First-principles data

Q: What does DFT (r2SCAN) give for interstitial Al in LiAl (Fd-3m) (remark: not checked against measurements; its lowest form is Al on Li's site plus Li interstitial)?
A: The binding energy (positive if they attract) (Al on Li's site and Li interstitial) is 0.17 eV.

Task: estimate the B2GP-PLYP-D3(BJ)//ωB97X-D3(BJ) result for the gas-phase dissociative electron attachment e⁻ + SnMe3(CH2SiMe3) → SnMe3 + CH2SiMe3⁻ (remark: not checked against measurements).
Answer: thermochemical threshold energy at 0 K 2.25 eV

Task: estimate the r²SCAN+rVV10 result for a surface Co atom (bonded to 9 Co, and to Si of the adsorbate; level with the adsorbate-free surface's top heavy atom; one of 3 alike) beside reacted SiH2I2 (split into SiH (on Co), H (on Co) and 2 × I (on Co)) on bare Co(0001) (coverage 1.19 per nm²) (remark: other products may be lower).
Answer: shortest bond length Co-Co 2.39 Å, longest bond length Co-Co 2.52 Å and bond length Co-Si (to the adsorbate) 2.26 Å

Task: estimate the r²SCAN+rVV10 result for wurtzite Al0.75Sc0.25N with 4.17% Be on the cation sublattice and 4.17% O on the anion sublattice (σ = 0, monodomain, single SQS configuration, Al34Sc12Be2N46O2).
Answer: clamped-ion piezoelectric constant e33 -0.49 C/m², internal-strain part of the piezoelectric constant e33 2.80 C/m² and clamped-ion elastic constant C33 385 GPa

Q: What does DFT (r2SCAN) give for an O vacancy with extra H and F, near the a-SiO2/a-InGaZnO4 interface (a-InGaZnO4 side of interface 1, d = 0.8 Å) (remark: one site in one model; a lower structure may be missing; not checked against measurements)?
A: The binding energy (positive if bound) relative to a free H atom and a free F atom (charge +2 before and after) is 8.42 eV, the binding energy (positive if bound) relative to a free H atom and a free F atom (Fermi level at the VBM of amorphous InGaZnO4) is 8.42 eV, the binding energy (positive if bound) relative to a free H atom and a free F atom (Fermi level at mid-gap of amorphous InGaZnO4) is 8.42 eV and the binding energy (positive if bound) relative to a free H atom and a free F atom (Fermi level at the CBM of amorphous InGaZnO4) is 8.42 eV.

Q: What does ωB97M-V with measured sublimation enthalpies give for the reaction of MoCl4 vapor with 2 equiv of H2 gas yielding solid molybdenum and 4 equiv of HCl gas (remark: this method missed its lab check)?
A: The reaction enthalpy at 298 K is -0.59 eV.

Q: What does DFT (r2SCAN) give for the (11-20) Be surface (P63/mmc, No. 194) (surface relaxed with 1×1 periodicity, 15.8 Å slab terminated at a 1.13 Å interplanar gap, Be lying 2.17 Å inward of the highest surface atom)?
A: The outward displacement from the bulk site is 0.01 Å, the lateral displacement from the bulk site is 0.00 Å and the shortest Be-Be distance is 2.166 Å.

Q: What does PBE0-D3(BJ) give for gaseous [BeI2]2?
A: The dipole moment is 0.01 D, the HOMO energy is -7.48 eV, the calculated HOMO-LUMO gap is 6.13 eV, the zero-point energy is 19.4 kJ/mol, the standard entropy at 298 K is 433 J/(mol K) and the harmonic wavenumber of the strongest infrared band is 673 cm-1.